Calculated properties

CoCu4 (P-1) was studied in PBEsol, where its ΔH$_f$ equals 0.1 eV/atom.

PtAgCu$_2$ (C2/m) was studied in SevenNet-0 (machine-learned potential), where its ΔH$_f$ equals 0.0 eV/atom.

trigonal EuSiN2 (P3m1, no. 156) was studied in r2SCAN+rVV10, where its total magnetic moment per atom equals 1.7 μ_B/atom.

Within PET-MAD-S 1.6 (machine-learned potential), a sheet of ZrS2 (on the lattice of SnS2) (remark: without LO-TO splitting) is found to have a top zone-centre optical mode of 345 cm^-1.

Within PW91, Li$_2$Sr$_6$SbAsO$_{12}$ (R$\bar{3}$) ((11$\bar{2}$0)-plane biaxial strain: -0.8%) is found to have a theoretical E$_g$ of 3.2 eV.

HfMoO$_5$ (C2/m) (Cm-ordered, unlike-pair fraction 86%) was studied in r2SCAN, where its E − E(Pm ordering) equals -79.11 meV/atom.

Within PBE, TiPtTe$_4$ (P2/m) is found to have a total magnetic moment per atom of 0.0 μ_B/atom.

Within MS2, Ge$_2$Fe$_2$O$_5$ (P$\bar{3}$m1) is found to have a total magnetic moment per atom of 0.9 μ_B/atom.

Sn$_2$GeSe$_6$ (C2/m) ((001)-plane biaxial strain: -2.4%) was studied in PBE+D3(BJ), where its strain energy E$_s$ equals 7.613 meV/atom and its avg. in-plane stress (+ = tension) equals -2.096 GPa.

Within PBEsol, HgSnSeTe (R3m) is found to have an average DOS within approximately ±0.2 eV of the Fermi level of 0.401 states/eV per atom.

Within PBEsol, Ni2SeTe (P-3m1) is found to have a theoretical E$_g$ of 0.0 eV.

Within PBEsol, MgZnSe$_2$ (R3m) is found to have a ΔH$_f$ of -0.9 eV/atom.

Y$_2$Ni$_8$GaAl (Cmmm) ((010)-plane biaxial strain: +1%) was studied in PBEsol, where its longest Al–X distance (X = first-shell neighbor) equals 2.440 Å and its lattice strain Δd/d$_0$ of the (010) planes equals -0.802 %.

Within r2SCAN, VW$_2$N$_3$ (Amm2) (under +2.25% shear between [010] and [100]) is found to have an average DOS within approximately ±0.2 eV of the Fermi level of 0.495 states/eV per atom, a strain energy E$_s$ of 2.811 meV/atom and a τ of 4.059 GPa.

Cu$_2$HgSiSe$_4$ (I$\bar{4}$) ((001)-plane biaxial strain: -0.8%) was studied in PBE, where its volume equals 23 A^3/atom.

NbMoSe$_4$ (Cm) (uniaxial strain ∥ [100]: +0.75%) was studied in r2SCAN+D3(BJ), where its average DOS within approximately ±0.2 eV of the Fermi level equals 0.540 states/eV per atom, its strain energy E$_s$ equals 0.090 meV/atom and its uniaxial tensile stress (negative in compression) equals 0.340 GPa.